{"compound": "vacant O site near the amorphous HfO2/monolayer WS2 interface", "system": "distance from interface 1 into the amorphous HfO2: 1.1 Å", "method": "HSE06+D3(BJ)", "remark": "one site in one model; one charge is only metastable; the defect moves or rebonds away from this site; a lower structure may be missing; this method missed its lab check", "trap level Et(+2/+1) measured from EV of the WS2 monolayer [eV]": 3.50}
{"compound": "quartz-type germania", "system": "O-site F paired with O-site F (F(O)–F(O)), charge +1, spin 1/2, about C1 symmetry, nucleus: F with 1 Ge at 1.79 Å, part of the defect, 2.18 Å from the atom with the most spin", "method": "r2SCAN on HSE06 geometries", "remark": "this charge is never the stable one; in a test radical the isotropic part was over 25% off the all-electron value", "¹⁹F isotropic hyperfine interaction A_iso [MHz]": 763, "anisotropic hf coupling A_aniso of ¹⁹F (A∥ = A_iso + 2A_aniso) [MHz]": 155}
{"compound": "Zn4SeS3", "space_group": "P-43m", "system": "interstitial Si, an ordered alloy", "method": "r2SCAN with HSE06 band edges", "remark": "a lower state may be missing; a charge may not be stable; the host's gap may be too narrow", "(-1/-2) CTL above the VBM [eV]": 2.83, "(-1/-2) CTL below the CBM [eV]": 0.20}
{"compound": "H3PO4 etching of the In-O bond of the In(OH)2(H2O)-OGa(OH)2(H2O) cluster (model of an In, Ga, Zn or Sn oxide, e.g. IGZO or ITO) in water", "system": "alternative path (not the lowest found) with the incoming ligand adding to the metal first, 3 extra explicit waters, 1 M etchant", "method": "LC-ωPBE-D3(BJ)/SMD//B3LYP-D4", "remark": "this method missed its lab check; the metal has fewer neighbors than in many solids, so may react far more easily than its film; the metal may hold too few waters; ωB97M-V's barriers on metals are below measured ones; forms with a further bridge, which can be much lower, were left out", "Δ‡G at 25 °C (greatest increase from the reactants or any preceding local minimum) [kJ mol⁻¹]": 45.3}
{"compound": "tetragonal SrTiO3", "space_group": "I4/mcm", "system": "Ag on Ti's site, net spin 0 μB at charge +1 and 1 μB at charge 0", "method": "r2SCAN meta-GGA", "remark": "the same atoms are lower as another defect; one charge is never the lowest (negative U); depends on the cell's size; may include a distortion of the host itself", "configuration-coordinate difference ΔQ between the q = +1 and q = 0 equilibrium geometries [amu^½ Å]": 2.09, "largest single-atom relaxation between charge states +1 and 0 [angstrom]": 0.14}
{"compound": "bare β-Si3N4 (0001) surface", "system": "C atom (bonded to 3 H and Si; one of 2 alike) of intact adsorbed SiMe2(NMe2)2, adsorbate coverage of 0.67 per nm²", "method": "r2SCAN+rVV10", "remark": "the surface is metastable, as it has a lower form; at best metastable, as a reacted form is lower", "C–H bond length [angstrom]": 1.09, "C–Si bond length [angstrom]": 1.89, "z − z(top heavy atom of the adsorbate-free surface) [angstrom]": 3.9}
{"compound": "Co(cyclo[C(CHCH3)CHCHCHCH]) adsorbed on Co/Si-terminated CoSi2(110)", "method": "rev-vdW-DF2", "remark": "this method missed its lab check; the surface itself rearranges", "formation energy w.r.t. Co(s) + CH4(g) + H2(g) [eV]": 5.35}
{"compound": "fluorine interstitial defect in amorphous In-Ga-Zn oxide of metal composition In:Ga:Zn = 10:1:1", "method": "HSE06 hybrid DFT", "remark": "a learned potential made the glass; not checked against measurements; a lower hop is often missed; one hop doesn't show how mobile it is; the sites that gave a value needn't be typical", "σ(Ea) over sites, lowest single hop of F, q = -1 [eV]": 0.51}
{"compound": "Cr solute at the Σ5(310)[001] STGB in bcc Mo", "system": "substituted for Mo where the boundary is most open, one solute atom per 0.78 nm² of grain boundary", "method": "r2SCAN meta-GGA", "remark": "this method missed its lab check", "segregation energy ΔE_seg from a bulk Mo substitutional site (negative if bound) [eV]": 0.01}
{"compound": "BN", "space_group": "F-43m", "system": "Si on B's site next to Si on B's site, in its lowest form at each charge", "method": "HSE06 hybrid DFT", "remark": "not checked against measurements", "Ω_rel at q = 0 [Å³]": 14.4, "min. slope of formation energy vs. (001) biaxial tensile strain across orientational variants of the defect, charge 0 [meV/%]": -593, "(dE_f/dε_∥)_max over orientations, (001) biaxial strain, tension positive, q = 0 [meV/%]": -516, "strain sensitivity of the defect formation energy under [110] uniaxial tensile stress, signed minimum over orientations (q = 0) [meV/%]": -323, "dE_f/dε for uniaxial stress ∥ [110] (ε > 0 in tension, q = 0, max. over orientations) [meV/%]": -198}
{"compound": "freestanding Hf0.5Zr0.5O2 membrane with (001) faces and 6 cation layers, derived from the polar oIII polymorph (Pca2_1)", "system": "polar axis c, Hf and Zr in alternate planes, 1×2 cell, with 2 × (OH⁻ added on the positive face and H⁺ added on the negative face), doped with 1 La for Hf and 1 F for O per 53 Å² cell, dopants in the outermost cation layer at the polarization's negative face", "method": "r2SCAN+rVV10", "remark": "not checked against measurements; sensitive to the arrangement of H", "change in vacuum-level discontinuity on dopant incorporation (surface with positive polarization charge minus surface with negative polarization charge) [eV]": 0.02}
{"compound": "H2O* → OH* + H* on Ir(111) precovered with 2.9 PF3/nm²", "system": "1.03 nm² surface supercell", "method": "rev-vdW-DF2", "O-H bond length in the transition state (breaking bond) [angstrom]": 1.46, "magnitude of the TS imaginary frequency with the slab atoms held fixed [cm-1]": 944, "net Bader charge of the adsorbate at the transition state [e]": -0.19, "ΔE_ZPE‡ for the forward reaction [eV]": -0.18}
{"compound": "TS of H3O⁺-assisted aqueous acid hydrolysis of the Ti–O bond in the Ti(OH)3–OTi(OH)3 cluster model of TiO2", "system": "2 further explicit waters, etchant at 1 mol/L, hydrolysis; at this point: Ti-O breaks", "method": "B3LYP-D4/C-PCM", "r(Ti–O_leaving) [angstrom]": 3.054, "imaginary frequency (absolute value) [cm-1]": 68}
{"compound": "monoclinic gallium(III) oxide", "system": "O-site N paired with an O vacancy (N(O)–V(O)), O sites with 3 Ga ligands, mean bond length 1.91 Å, and 4 Ga ligands, mean bond length 2.01 Å, net spin moment 0 μB when the charge is +1 and 1 μB when it is 0, metastable geometry at charge +1", "method": "DD-r2SCAN", "remark": "one charge is never the lowest (negative U); one vibration describes it poorly; such values missed their lab check", "S (q = +1, from the q = 0 geometry)": 100, "ħΩ (charge +1, +1/0 configuration coordinate) [meV]": 17, "ħΩ (charge 0, +1/0 configuration coordinate) [meV]": 24}
{"compound": "rhodium aluminide (RhAl)", "space_group": "#221", "system": "He in an interstitial position (He(i)), competing low-energy geometry, He–Al coordination number 1, d(He–nearest ideal Al site) = 1.05 Å", "method": "r2SCAN meta-GGA", "minimum He-Al distance [angstrom]": 1.53}
{"compound": "gold (Au)", "space_group": "#225", "system": "Cl trapped at a vacancy, Cl coordinated by 12 Au, vacancy formation energy included, Cl from HCl releasing H2", "method": "r2SCAN+rVV10 on rescaled r2SCAN geometries", "remark": "not checked against measurements", "solution energy without ZPE correction [eV]": 1.82, "dissolution energy with r2SCAN zero-point correction [eV]": 1.80}
{"compound": "non-crystalline In–Ga–Zn oxide with [In]:[Ga]:[Zn] = 1:4:1", "system": "O atom (bonded to 3 Ga; 3.43 Å from the defect) at an O vacancy (charge 0; the missing O was bonded to 2 Ga and 1 Zn; nearest metals Ga at 1.5 Å, Ga at 1.6 Å, Zn at 2.7 Å, Ga at 3.0 Å and Ga at 3.5 Å)", "method": "r2SCAN meta-GGA", "remark": "not checked against measurements; a learned potential made the glass; with the core hole its sign may differ", "initial-state ΔBE(O 1s) vs. the O mean in the defect-free film [eV]": 0.01, "initial-state O 1s core-level binding energy shift relative to the same atom in the defect-free structure [eV]": 0.12}
{"compound": "(0001) slab in vacuum with 6 cation layers cleaved from bulk wurtzite GaN (space group P6_3mc)", "system": "2 by 2 cell, the positive face taking up 4 Cl⁻ and the negative face the same number of H⁺ for every 35 Å²", "method": "r2SCAN+rVV10", "remark": "not checked against measurements; unsure, as the film's gap is nearly or fully closed in r2SCAN+rVV10; rough", "singlet-to-triplet excitation energy [eV]": 0.8}
{"compound": "CH2OH coadsorbed with acac on Rh(211) (acac preadsorbed at 1.7 nm⁻²)", "system": "1.78 nm² cell, acac: acetylacetonate", "method": "rev-vdW-DF2", "d(C_ads–Rh_surf), shortest [angstrom]": 2.04, "d(O_ads–Rh_surf), shortest [angstrom]": 2.26, "d_C–H of the adsorbed species [angstrom]": 1.10, "d_C–O of the adsorbed species [angstrom]": 1.44, "d_O–H of the adsorbed species [angstrom]": 0.99}
{"compound": "the gas-phase protolysis SiHF2CH3 + HF → SiHF3 + CH4", "method": "r2SCAN-D4//ωB97X-D3(BJ)", "ΔH_rxn at 298 K [kJ mol⁻¹]": -149.6}
{"compound": "ruthenium(IV) oxide (RuO2)", "space_group": "#136", "system": "He in an interstitial position (He(i)), He partial pressure 1 bar, compound phases not considered", "method": "PBEsol on rescaled r2SCAN geometries", "remark": "not checked against measurements; run without spin, though r2SCAN would give the crystal moments", "base-10 logarithm of the solid solubility of helium at 100 °C in atoms per matrix atom": -35.4, "base-10 logarithm of the solid solubility of helium at 400 °C in atoms per matrix atom": -22.5, "base-10 logarithm of the solid solubility of helium at 800 °C in atoms per matrix atom": -16.5}
{"compound": "freestanding ZrO2 membrane with (111) faces and 5 cation layers, derived from the polar oIII polymorph (Pca2_1)", "system": "polar axis ∥ c, surface O-to-F exchange (2 F per O) at a coverage of 4 exchanged O per 46 Å² on each face", "method": "r2SCAN+rVV10", "remark": "not checked against measurements", "projection of the mid-slab polar displacement onto its bulk direction, normalized by the bulk magnitude [%]": 78, "absolute in-plane polar displacement of the cations with respect to the anions at mid-film [angstrom]": 0.230, "polar cation shift u⊥ w.r.t. anions (film center, toward the + face) [angstrom]": 0.068}
{"compound": "3C-silicon carbide", "system": "Pt in an interstitial position (Pt(i)), charge state +2, free-carrier scattering neglected, defect concentration 1 × 10²⁰ cm⁻³, T = 300 K, RTA", "method": "r2SCAN + T-matrix and Boltzmann transport", "remark": "this method missed its lab check on dopants that give free carriers; the defect's scattering is probably a little low; may not be converged in the phonon mesh", "phonon frequency at 50% thermal conductivity accumulation [THz]": 5.2, "mean free path below which phonons carry 50% of the heat [nm]": 98}
{"compound": "bare Al(111)", "system": "band of the rock of CH3 bonded to Si (the highest in wavenumber of 3 such; 3 modes per cell) at the reacting site before the step SiMe3* → SiMe2* + Me* (earlier: SiMe3(NMe2) dissociates at its bond to NMe2), 1.1 nm² cell", "method": "r2SCAN+rVV10", "remark": "such values missed their lab check in r2SCAN+rVV10", "intensity-weighted band centre (harmonic) [cm-1]": 835, "harmonic wavenumber with deuterium substituted for hydrogen [cm-1]": 693}
{"compound": "antipolar o-ZrO2 (Pbca) with Sn substituted at 6.25% of the cation sites", "system": "coherent with the (111) plane of the polar phase at 0% biaxial strain, in its own most stable orientation, one SQS supercell (Zr30Sn2O64)", "method": "HSE06 on r2SCAN+rVV10 geometries", "remark": "not checked against measurements", "film energy relative to the polar orthorhombic phase (Pca2_1) film [meV per formula unit]": -2.6}
{"compound": "SiH3(ads) on Si-terminated t-WSi2(112) (W precoverage = 18.5 nm⁻²)", "system": "1.24 nm² surface supercell", "method": "optB88-vdW//rev-vdW-DF2", "remark": "the same calculation in rev-vdW-DF2 missed its lab check on clean surfaces; an adsorbed state may be short-lived; the layer is metastable", "E_f (vs. SiH4(g), H2(g)) [eV]": -2.69}
{"compound": "aluminium fluoride (AlF3)", "system": "recoiling F atom, α-AlF3, CN = 2 (Al), 176 atoms, 0 K, knock-on ~3° from [11-20], 39° from the closest bond, miss distance 0.2 Å to the F atom 4.8 Å in front, one MD run with 22.6 eV PKA energy", "method": "r2SCAN molecular dynamics", "time of maximum E_pot [fs]": 54.6, "distance between the recoiling atom and its original site at the time of maximum PE [angstrom]": 2.94, "minimum Al–Al pair separation r_min attained in the simulation box [angstrom]": 3.06, "shortest Al-F interatomic distance in the supercell during the trajectory [angstrom]": 1.33, "minimum F–F pair separation r_min attained in the simulation box [angstrom]": 1.53}
{"compound": "XeF2 on aminated m-HfO2(001) (3.8 bridging NH2 and 3.8 bridging OH per nm²)", "system": "molecular adsorbate, areal density 0.95 nm⁻²", "method": "r2SCAN+rVV10", "remark": "not checked against measurements; the surface is metastable, as it has a lower form; at best metastable, as a reacted form is lower in r2SCAN+rVV10", "ΔE_ads (negative means binding) [eV]": -0.63}
{"compound": "reaction H2* → 2 H* on Ni-terminated δ-Ni2Si(100) (axes b < a < c) precovered with 13.4 Si per nm²", "system": "1.05 nm² surface supercell", "method": "r2SCAN+rVV10//rev-vdW-DF2", "remark": "not checked against measurements; the surface itself rearranges", "ΔrE for separately adsorbed species [eV]": -1.85}
{"compound": "initially pristine α-Al2O3(1-102) with HBr adsorbed at 1.6 nm⁻²", "system": "surface unit cell of 1.22 nm²", "method": "r2SCAN+rVV10", "vacuum-level shift ΔE_vac from the unmodified surface, with the slab-interior potential as reference [eV]": 0.99}
{"compound": "initially bare Si(111), with adatoms and rest atoms (2×2), after adsorbing 5.2 Cl per nm²", "system": "removal of one surface atom as SiCl2(g), 1.53 nm² cell", "method": "r2SCAN+rVV10", "remark": "not checked against measurements; a rebuilt layer, which a real surface needn't reach; an upper bound", "removal energy of the most easily removed site found, with surface species providing any ligands [eV]": 3.60}
{"compound": "Al(CH3)3* to Al(CH3)2* + CH3* conversion on an acac-precovered Ru(0001) surface (2.5 acac per nm²)", "system": "1.59 nm² cell, acac: acetylacetonate", "method": "harmonic transition-state theory on RPBE//rev-vdW-DF2", "remark": "an adsorbed state may be short-lived; the barrier may be too low, as DFT didn't follow the whole path; the saddle is mainly another motion than the bond's breaking; may be too fast, as any rise to the separated fragments isn't counted", "log10 of the forward rate coefficient in s⁻¹ at 200 °C": 7.1, "log10 of the forward rate coefficient in s⁻¹ at 300 °C": 8.0, "log10 of the forward rate coefficient in s⁻¹ at 400 °C": 8.6}